Computed values

Calculations on MgIn$_2$SiP$_4$ (space group I$\bar{4}$2m, no. 121) with r2SCAN+rVV10 yield a shear modulus of 36 GPa and a Young's modulus E of 93 GPa.
With DFT (PBEsol), we obtain for the (210) surface of Co2P (space group Fm-3m) (no spin) an E$_{surf}$ of 2.53 J/m^2.